MACE-MPA-0 (machine-learned potential) run on La2CuSi (space group Fm-3m) finished: speed of sound (longitudinal, polycrystalline) = 3.560 km s⁻¹, transverse acoustic velocity v_T in polycrystalline form = 1.643 km s⁻¹, Debye characteristic temperature from elastic data = 188.5 K
DFT-PBEsol run on MgSc2In (space group Pmmm) finished: speed of sound (longitudinal, polycrystalline) = 5.069 km s⁻¹, transverse acoustic velocity v_T in polycrystalline form = 2.921 km s⁻¹, Debye characteristic temperature from elastic data = 344.7 K
PET-MAD-S 1.6 (machine-learned potential) run on Rb2HfBr6 (space group Fm-3m) finished: speed of sound (longitudinal, polycrystalline) = 2.240 km s⁻¹, transverse acoustic velocity v_T in polycrystalline form = 1.243 km s⁻¹, Debye characteristic temperature from elastic data = 127.1 K
PET-OMAD-S (machine-learned potential) run on AlVO4 (space group F-43m) finished: speed of sound (longitudinal, polycrystalline) = 8.225 km s⁻¹, transverse acoustic velocity v_T in polycrystalline form = 3.466 km s⁻¹, Debye characteristic temperature from elastic data = 422.4 K
DFT-PBEsol run on La2AgAuIn2Ga4 (space group C2) finished: speed of sound (longitudinal, polycrystalline) = 3.883 km s⁻¹, transverse acoustic velocity v_T in polycrystalline form = 2.028 km s⁻¹, Debye characteristic temperature from elastic data = 242.6 K
DFT-PBEsol run on LaAuMn2 (space group R3m) (remark: not the ground state) finished: speed of sound (longitudinal, polycrystalline) = 2.304 km s⁻¹, transverse acoustic velocity v_T in polycrystalline form = 1.363 km s⁻¹, Debye characteristic temperature from elastic data = 162.3 K
rVV10 run on CuAgB2O4 (space group C2) finished: speed of sound (longitudinal, polycrystalline) = 4.728 km s⁻¹, transverse acoustic velocity v_T in polycrystalline form = 2.298 km s⁻¹, Debye characteristic temperature from elastic data = 337.2 K
DFT-PBEsol run on CrPt2Pd (space group P4/mmm) finished: speed of sound (longitudinal, polycrystalline) = 4.884 km s⁻¹, transverse acoustic velocity v_T in polycrystalline form = 2.557 km s⁻¹, Debye characteristic temperature from elastic data = 351.0 K